Compound & Case & Theory & Remark & Bare-substrate work function [eV] \\
\hline
pristine Co(0001) & ordered monolayer of the carboxylic acid C19H38O2 (R-COOH → RCOO* + ½ H2, R = octadecyl), 1-molecule cell, 3.81 molecules/nm² & optB88-vdW on rev-vdW-DF2 geometries & not checked against measurements; noisy by about 0.05 eV & 5.24 \\
pristine Ti(0001) & ordered monolayer of the thiol C18H38S (R-SH → RS* + ½ H2, R = octadecyl), 2-molecule cell, 3.85 molecules/nm² & r2SCAN+rVV10 on rev-vdW-DF2 geometries & not checked against measurements; r2SCAN+rVV10's magnetism here may be an artefact & 4.63 \\
pristine Ag(111) & ordered monolayer of the alkyne C20H38 (R-C≡CH → RCC* + ½ H2, R = octadecyl), 1-molecule cell, 4.63 molecules/nm² & optB88-vdW on rev-vdW-DF2 geometries & not checked against measurements; noisy by about 0.05 eV & 4.78 \\
bare Ta(110) & ordered monolayer of the carboxylic acid C12H25NO2 (R-COOH → RCOO* + ½ H2, R = 11-aminoundecyl), 3.72 molecules per nm², 2 per cell & BEEF-vdW on rev-vdW-DF2 geometries & not checked against measurements & 5.01 \\
pristine Au(111) & ordered monolayer of the carboxylic acid C7H5F9O2 (R-COOH → RCOO* + ½ H2, R = 1H,1H,2H,2H-perfluorohexyl), 1-molecule cell, 2.29 molecules/nm² & optB88-vdW on rev-vdW-DF2 geometries & not checked against measurements; noisy by about 0.05 eV; without the herringbone reconstruction & 5.50 \\
pristine Ir(111) & ordered monolayer of the phosphonic acid C18H39O3P (R-PO(OH)2 → RPO3* + H2, R = octadecyl), 2-molecule cell, 4.49 molecules/nm² & rev-vdW-DF2 & not checked against measurements & 5.79 \\
bare W(110) & ordered monolayer of the carboxylic acid C12H25NO2 (R-COOH → RCOO* + ½ H2, R = 11-aminoundecyl), 4.72 molecules per nm², 1 per cell & BEEF-vdW on rev-vdW-DF2 geometries & not checked against measurements & 5.07 \\
bare CoSi2(111), ending in a Si-Co-Si trilayer & ordered monolayer of the carboxylic acid C9H18O2 (R-COOH → RCOO* + ½ H2, R = octyl), 2-molecule cell, 5.47 molecules/nm² & r2SCAN+rVV10 on rev-vdW-DF2 geometries & not checked against measurements & 5.34 \\
pristine (110) face of RuAl & ordered monolayer of the carboxylic acid C13H10O2 (R-COOH → RCOO* + ½ H2, R = biphenyl-4-yl), 2-molecule cell, 3.19 molecules/nm² & optB88-vdW on rev-vdW-DF2 geometries & not checked against measurements; r2SCAN+rVV10's magnetism here may be an artefact; noisy by about 0.05 eV & 4.92 \\
bare Re(0001) & ordered monolayer of the carboxylic acid C7H6O2 (R-COOH → RCOO* + ½ H2, R = phenyl), 3.81 molecules per nm², 2 per cell & optB88-vdW on rev-vdW-DF2 geometries & not checked against measurements; noisy by about 0.05 eV & 5.26 \\
clean β-Mo$_{2}$N(001) & ordered monolayer of the thiol C8H18S (R-SH → RS* + ½ H2, R = octyl), 1-molecule cell, 5.54 molecules/nm² & BEEF-vdW on rev-vdW-DF2 geometries & not checked against measurements; r2SCAN+rVV10's magnetism here may be an artefact & 4.06 \\
pristine Pd(111) & ordered monolayer of the amine C6H7N (R-NH2 → RNH2*, R = phenyl), 2-molecule cell, 4.36 molecules/nm² & optB88-vdW on rev-vdW-DF2 geometries & not checked against measurements; r2SCAN+rVV10's magnetism here may be an artefact; noisy by about 0.05 eV & 5.58 \\